Compound  Space group  Theory  Result
SeF  P1  r²SCAN+rVV10 shifted to the HSE06 gap  589 nm refractive index along an indicatrix axis inclined at 37° to b 2.19; index of refraction at 589 nm for light polarized 46° from the c-axis 2.53; RI at 589 nm (vibration direction 15° from a) 3.40
C13H18N2O6  P-1  r²SCAN+rVV10 shifted to the HSE06 gap  index of refraction at 589 nm for light polarized 35° from the c-axis 1.55; RI at 589 nm (vibration direction 21° from a) 1.79; 589 nm refractive index along an indicatrix axis inclined at 33° to b 1.91
RbPbMoF6  Imma  r²SCAN+U shifted to the HSE06 gap  refractive index na at 589 nm 1.63; refractive index for 589 nm light polarised parallel to the b-axis 1.67; RI at 589 nm (along c) 1.66
Rb-Sc-Bi compound Rb3ScBi2  Ibam  r²SCAN shifted to the HSE06 gap + spin-orbit coupling  refractive index na at 589 nm 3.05; refractive index for 589 nm light polarised parallel to the b-axis 2.89; RI at 589 nm (along c) 2.69
KPd2Se3  R-3m  r²SCAN+rVV10 shifted to the HSE06 gap  n⊥c (λ = 589 nm) 3.92; RI at 589 nm (along c) 3.05
C14H15Br2NO  P-1  r²SCAN+rVV10 shifted to the HSE06 gap  589 nm refractive index along an indicatrix axis inclined at 25° to b 1.63; RI at 589 nm (vibration direction 44° from a) 1.86; index of refraction at 589 nm for light polarized 23° from the c-axis 1.89
ZnB3O4(OH)3  P21/c  r²SCAN shifted to the HSE06 gap  refractive index for 589 nm light polarised parallel to the b-axis 1.58; RI at 589 nm (vibration direction 53° from a) 1.58; index of refraction at 589 nm for light polarized 21° from the c-axis 1.61
BiCuIrO6  Pc  r²SCAN shifted to the HSE06 gap  principal refractive index at 589 nm (axis close to the bc-plane normal) 2.42; refractive index for 589 nm light polarised parallel to the b-axis 3.16; index of refraction at 589 nm for light polarized 3° from the c-axis 3.76
RbSeO2F  P21/m  r²SCAN shifted to the HSE06 gap  index of refraction at 589 nm for light polarized 20° from the c-axis 1.54; RI at 589 nm (vibration direction 36° from a) 1.65; refractive index for 589 nm light polarised parallel to the b-axis 1.72
Tl2VTe3O12  R-3m  r²SCAN shifted to the HSE06 gap  n⊥c (λ = 589 nm) 2.09; RI at 589 nm (along c) 2.28
Ag8SiSe6  Pmn21  r²SCAN shifted to the HSE06 gap  refractive index na at 589 nm 3.16; refractive index for 589 nm light polarised parallel to the b-axis 3.10; RI at 589 nm (along c) 3.09
C7H13N3O3  P-1  r²SCAN+rVV10 shifted to the HSE06 gap  index of refraction at 589 nm for light polarized 17° from the c-axis 1.58; RI at 589 nm (vibration direction 32° from a) 1.65; 589 nm refractive index along an indicatrix axis inclined at 41° to b 1.68
Rb2PdIBr3  Amm2  r²SCAN+rVV10 shifted to the HSE06 gap  refractive index na at 589 nm 1.70; refractive index for 589 nm light polarised parallel to the b-axis 2.04; RI at 589 nm (along c) 2.10
BaNb2O3(PO4)2  R-3c  r²SCAN shifted to the HSE06 gap  n⊥c (λ = 589 nm) 1.97; RI at 589 nm (along c) 1.96
C2H3InO5  I-42d  r²SCAN+rVV10 shifted to the HSE06 gap  n⊥c (λ = 589 nm) 1.62; RI at 589 nm (along c) 1.69
In2UBr2Cl4  C2/m  r²SCAN+U shifted to the HSE06 gap  index of refraction at 589 nm for light polarized 41° from the c-axis 1.91; refractive index for 589 nm light polarised parallel to the b-axis 1.93; RI at 589 nm (vibration direction 46° from a) 2.03